Simulation summary

Formula  Space group  System  Functional  Remark  Average electron effective mass [m₀]
MoW$_3$O$_{12}$  No. 8  -  rev-vdW-DF2  doubtful  0.53
Mg$_2$NbN$_3$  No. 15  -  optB88-vdW  -  0.64
Pb$_6$Se$_5$Te  No. 12  -  GAM  doubtful  0.15
In3P2As  P63mc  -  mBEEF  -  0.06
LiNbO3-type magnesium titanate  No. 161  -  DFT (LDA)  -  1.84
BSe  Fmm2  sheet, 2 layers  r2SCAN+D3(BJ)  doubtful  0.31
SnPtSe$_4$  No. 12  isolated sheet, number of layers: 2  r2SCAN+rVV10  -  0.44
Cs$_2$H$_4$AsPO$_8$  No. 5  -  vdW-DF2  -  0.50
CsHg$_2$TlSe$_4$  No. 23  -  DFT-PBEsol  -  0.32
Ir$_4$P$_3$N$_5$  No. 1  -  DFT (LDA)  doubtful  1.54
CsRbAg6Te4  C2/m  -  DFT-r2SCAN  -  0.69
Cs$_4$Ca$_4$AsPSb$_2$  No. 107  -  DFT-PBEsol  -  0.23
InAl$_4$Sb$_5$  No. 119  -  HISS+SOC  doubtful  0.30
CoAsP  P21/c  -  TPSS  -  1.04
In2Al5GaTe2Se2S4  Cm  -  rVV10  -  0.18
Ga$_2$SeS  No. 160  isolated sheet, 1L  DFT (LDA)  doubtful  0.44